r2SCAN meta-GGA gives the Zr4NiN2 (130) surface in Cmcm, #63 (terminated by Ni over Zr) a surface formation energy of 1.79 J m⁻².
r2SCAN meta-GGA gives the (100) surface of LiScSi2O6 in C2/c (ending in half a plane of O over O, Si, half a plane of O and LiSc) a surface formation energy of 1.25 J m⁻².
r2SCAN meta-GGA predicts that the Nb2O3F3 (01-12) surface in R-3m, #166 (terminated by half a layer of OF over Nb) has a surface formation energy of 0.88 J m⁻².
r2SCAN meta-GGA gives the Ir3Si5 (010) surface in P2_1/c, #14 (terminated by half a layer of Ir2Si2 over Si, 2 Ir, Si, Si, 2 Si, 2 Ir, Si, Si, Ir, 2 Si, 2 Si, Ir, Si, Si, 2 Ir, 2 Si, Si, Si, 2 Ir, Si, Ir2Si2 and Si) a surface formation energy of 1.95 J m⁻².
r²SCAN+rVV10 predicts that the (001) face of CuCrP2Se6 (copper chromium selenophosphate) in C2, #5 (terminated by 3 Se over P) has a surface formation energy of 0.15 J m⁻².
r2SCAN meta-GGA gives the (111) surface of rock-salt InAs in Fm-3m (ending in half a plane of As over In) a surface formation energy of 0.58 J m⁻². In experiments on InAs (F-43m), the surface energy is 0.43 J/m² (single crystal, (110) face, indentation).
r2SCAN meta-GGA predicts that the Hf2MnZn (102) surface in P4/mmm, #123 (terminated by Hf over MnZn) has a surface formation energy of 2.13 J m⁻².
r2SCAN meta-GGA gives the YCo3 (10-11) surface in R-3m, #166 (terminated by half a layer of Y over Co) a surface formation energy of 1.60 J m⁻².
r2SCAN meta-GGA predicts that the MgBeS2 (110) surface in I-42d, #122 (terminated by S over MgBe) has a surface formation energy of 0.64 J m⁻².
r2SCAN meta-GGA gives the Ti3WIr2 (130) surface in Cmmm, #65 (terminated by half a layer of Ti over WIr2) a surface formation energy of 3.14 J m⁻².
r2SCAN meta-GGA gives the (100) surface of ZrCu5 in F-43m (ending in half a plane of Cu over 2 Cu) a surface formation energy of 1.78 J m⁻².
r²SCAN+U predicts that the (10-10) surface of MnSnVF6 in P-31c (ending in half a plane of Sn2F4 over MnV) has a surface formation energy of 0.47 J m⁻².